DFT results

According to HSE06, V_N + H near the Al2O3/GaN(0001) interface (interface 1 (Al2O3 on Ga-polar GaN(0001)), 1.5 Å into the GaN) (remark: one site in one model; one charge is only metastable; the passivant doesn't stay bonded at the defect; includes a wider rearrangement of the stack; its depth differs with its charge; this method missed its lab check) has a (+2/+1) charge transition level above the VBM of GaN of 3.54 eV.
According to HISS, an interface-adjacent O interstitial in the Al2SiO5/GaN(0001) heterostructure (3.1 Å into the amorphous Al2SiO5 from interface 2, the N face, (000-1), of GaN against Al2SiO5, bonded to 1 Al + 1 O at charge +1, bonded to 1 Al + 1 Si at charge -2) (remark: one site in one model; includes a wider rearrangement of the stack; the defect moves or rebonds away from this site; the same calculation in HSE06 missed its lab check) has a (0/-2) charge transition level above the VBM of GaN of 2.29 eV.
According to HSE06, V_Ga near the interface of SiO2 on polar GaN surfaces (GaN side of interface 1, the Ga-face (0001) of GaN facing SiO2, 6.0 Å in, 4 N neighbours) (remark: one site in one model; the defect moves or rebonds away from this site; not converged with the cell's size; an unsure charge correction; this method missed its lab check) has a (+4/+3) charge transition level above the VBM of GaN of 0.29 eV, an E_c − E(+4/+3), GaN of 2.92 eV, a defect level (+4/+3) above E_V of a-SiO2 of 1.31 eV, a conduction band minimum of amorphous SiO2 minus the (+4/+3) charge transition level of 6.16 eV, a (+3/0) charge transition level above the VBM of GaN of 1.11 eV and an E_c − E(+3/0), GaN of 2.10 eV.